Computed values

Calculations on the Ru₂Pt (001) surface [Immm, no. 71] (4.1 Å thick film) with DFT (PBEsol) yield a work function of 4.3 eV. With DFT (PBEsol), we obtain for the (100) surface of HfPtGe2 [Pmn21] (7.6 Å film) a work function of 4.4 eV.